- rhombohedral C2TiV2 (R-3m, no. 166): HSE06 (remark: without LO-TO splitting) highest phonon wavenumber at q = 0 (without LO–TO splitting) 704 cm^-1
- monoclinic CaFe2I6 (C2/m, no. 12): BEEF-vdW net magnetization 0.89 μB per atom